Simulation summary

formula  space group  theory  remark  result
HgTlInSnI₄  Cm, monoclinic  DFT (PBEsol)  -  hole mass (harmonic mean over directions) 0.276 m_e; shear modulus (Hill average) 7.62 GPa; Young's modulus (Hill average) 20.02 GPa; highest zone-centre vibration of the computed cell 109.7 cm⁻¹; energy of mixing from HgTl2SnI4 and HgIn2SnI4 in the C2/m structure 0.442 meV/atom; Poisson's ratio (Hill average) 0.314
SrGaPO  P3m1, trigonal  r2SCAN meta-GGA  -  hole mass (harmonic mean over directions) 0.272 m_e
ZnAlBS₄  I-4, tetragonal  r2SCAN meta-GGA  -  hole mass (harmonic mean over directions) 1.185 m_e
LuH₂Br  R-3m, rhombohedral  optPBE-vdW  -  hole mass (harmonic mean over directions) 0.266 m_e; shear modulus (Hill average) 21.60 GPa; Young's modulus (Hill average) 54.48 GPa; elastic constant C11 130.1 GPa; elastic constant C12 36.12 GPa
InGaP₂O₈  C2, monoclinic  DFT (PBEsol)  doubtful  hole mass (harmonic mean over directions) 3.767 m_e
YAl₂InO₆  R-3, rhombohedral  DFT (PBEsol)  doubtful  hole mass (harmonic mean over directions) 1.898 m_e
K₂CsNbO₄  I-4, tetragonal  MVS  doubtful  hole mass (harmonic mean over directions) 4.165 m_e
Cd₃Mg₃S₄Te₂  P3m1, trigonal  DFT (PBEsol)  -  hole mass (harmonic mean over directions) 0.439 m_e; shear modulus (Hill average) 15.36 GPa; Young's modulus (Hill average) 41.80 GPa; elastic constant C11 72.20 GPa; elastic constant C12 41.81 GPa
CaSe3  Pc  MS-PBEl  -  hole mass (harmonic mean over directions) 0.333 m_e
K₂NaN₉  C2/m, monoclinic  rev-vdW-DF2  -  hole mass (harmonic mean over directions) 2.364 m_e
Ba₂H₂O₂ClBr  P3m1, trigonal  DFT (PBEsol)  doubtful  hole mass (harmonic mean over directions) 3.535 m_e
PdSiS₄  C2/m, monoclinic  rVV10  -  hole mass (harmonic mean over directions) 0.890 m_e; shear modulus (Hill average) 27.49 GPa; Young's modulus (Hill average) 69.21 GPa; Poisson's ratio (Hill average) 0.259
CsScO₂  P4/nmm, tetragonal  DFT (PBEsol)  -  hole mass (harmonic mean over directions) 2.371 m_e; shear modulus (Hill average) 24.97 GPa; Young's modulus (Hill average) 63.66 GPa; elastic constant C11 100.6 GPa; elastic constant C12 60.74 GPa
MgCdZn₂S₄  I-42m, tetragonal  BLYP  -  hole mass (harmonic mean over directions) 0.442 m_e; highest zone-centre vibration of the computed cell 350.1 cm⁻¹
NaLi₃O₂  Pn-3m, cubic  PBEsol+D3(BJ)  doubtful  hole mass (harmonic mean over directions) 1.481 m_e
In₄AlAs₂P₃  Imm2, orthorhombic  DFT (PBEsol)  -  hole mass (harmonic mean over directions) 0.111 m_e; shear modulus (Hill average) 32.03 GPa; Young's modulus (Hill average) 82.63 GPa; Poisson's ratio (Hill average) 0.290; Vickers hardness (empirical estimate) 4.836 GPa
Cd₄MgHgSe₅Te  Cm, monoclinic  WC  -  hole mass (harmonic mean over directions) 0.121 m_e
K2AlGaSe4  I-4  MS-PBEl  -  hole mass (harmonic mean over directions) 0.824 m_e; energy of mixing from KGaSe2 and KAlSe2 in the I-42d structure 1.158 meV/atom
Ge₃Si₇  I-4m2, tetragonal  DFT (PBEsol)  -  hole mass (harmonic mean over directions) 0.185 m_e; shear modulus (Hill average) 58.15 GPa; Young's modulus (Hill average) 142.4 GPa; elastic constant C11 171.9 GPa; elastic constant C12 30.64 GPa
K₂ThBr₆  P-31m, trigonal  MS-B86bl  doubtful  hole mass (harmonic mean over directions) 2.576 m_e
AgAl₃As₂Te₂  P-4m2, tetragonal  MGGAC  -  hole mass (harmonic mean over directions) 0.743 m_e
SrSnN₂O₈  C2/m, monoclinic  r2SCAN meta-GGA  doubtful  hole mass (harmonic mean over directions) 2.142 m_e
RbKLiBi  P21/m  WC  doubtful  hole mass (harmonic mean over directions) 2.521 m_e
SrMg₂Ti₂O₇  Imm2, orthorhombic  DFT-LDA  -  hole mass (harmonic mean over directions) 1.541 m_e
InB₃N₄  Cm, monoclinic  DFT (PBEsol)  doubtful  hole mass (harmonic mean over directions) 0.927 m_e
Tl₂ICl  Amm2, orthorhombic  LDA (VWN)  -  hole mass (harmonic mean over directions) 0.360 m_e
Ba₂BN₂Cl  R-3m, rhombohedral  r2SCAN meta-GGA  doubtful  hole mass (harmonic mean over directions) 2.635 m_e
Ag₃TeF  R3, rhombohedral  r2SCAN meta-GGA  -  hole mass (harmonic mean over directions) 0.501 m_e
SnPt3S6Se2  P3m1  r2SCAN+D3(BJ)  -  hole mass (harmonic mean over directions) 1.585 m_e
CuZn2BS4  I-4  mBJ  -  hole mass (harmonic mean over directions) 0.951 m_e
Na₂Ag₂TiSe₄  C222, orthorhombic  DFT (PBEsol)  doubtful  hole mass (harmonic mean over directions) 0.795 m_e
SrCaMgAs₂  Cmc2₁, orthorhombic  r2SCAN meta-GGA  -  hole mass (harmonic mean over directions) 0.373 m_e; highest zone-centre vibration of the computed cell 299.6 cm⁻¹